Calculated properties

Compound, Case, Method, Remark, Core-level Zr 3d5/2 binding-energy shift (relative to Zr bonded to 4 N in gaseous Zr(NMe2)4) [eV], Initial-state part of the Zr 3d5/2 shift (relative to Zr bonded to 4 N in gaseous Zr(NMe2)4) [eV], Final-state (screening) part of the Zr 3d5/2 shift (relative to Zr bonded to 4 N in gaseous Zr(NMe2)4) [eV]
hydroxyl-terminated α-Al2O3(0001) at a bridging OH coverage of 15.3 nm⁻², "Zr atom (in C4H12N2Zr; bonded to 2 N, and to 3 O of the surface) of the adsorbed product of the step O-H* + O-Zr(NMe2)3* → (O)2Zr(NMe2)2* + HNMe2 (earlier: Zr(NMe2)4 binds at O-H and loses NMe2 as HNMe2), surface coverage 0.73 nm⁻²", r²SCAN ΔSCF on r²SCAN+rVV10 geometries, not checked against measurements; the product may have lower forms; less sure for a transition metal in a compound, -0.32, 0.12, -0.44